Simulation summary

LDA+U gives ZrSn2O6 in P-31m, #162 an elastic Debye temperature of 548.0 K. DFT (PBEsol) predicts that PtCuGa2 in I-4m2, #119 has an elastic Debye temperature of 236.4 K. DFT (PBEsol) predicts that KCuCl2 in I-42d has an elastic Debye temperature of 192.6 K. DFT (PBEsol) gives PbSn2HgTe4 in P2/m, #10 an elastic Debye temperature of 145.4 K. MACE-MPA-0 (machine-learned potential) gives HfNbTa2Ge2 in Cmcm, #63 an elastic Debye temperature of 258.3 K. DFT (PBEsol) gives BeCdSn2P4 in I-4, #82 an elastic Debye temperature of 344.6 K. PET-MAD-S 1.6 (machine-learned potential) gives Ru2Ge in Immm, #71 an elastic Debye temperature of 371.4 K. DFT (PBEsol) gives CaY2GeO6 in R-3 an elastic Debye temperature of 504.7 K. DFT (PBEsol) predicts that GaBP2 in R3m, #160 has an elastic Debye temperature of 607.1 K. HSE06 hybrid DFT gives KBeSb in P-6m2, #187 an elastic Debye temperature of 290.0 K. DFT (PBEsol) gives CsIrS2 in R-3m an elastic Debye temperature of 292.1 K. DFT (PBEsol) predicts that YAgOS in R-3m, #166 has an elastic Debye temperature of 356.1 K. DFT (PBEsol) predicts that Nb2CSb in R-3m has an elastic Debye temperature of 328.9 K. HSEsol gives Y2TeH4 in R-3m an elastic Debye temperature of 463.2 K. DFT (PBEsol) predicts that K3In2I5 in I4/mmm, #139 has an elastic Debye temperature of 121.1 K. DFT (PBEsol) predicts that Ni2CuIn in I-4m2, #119 has an elastic Debye temperature of 328.0 K.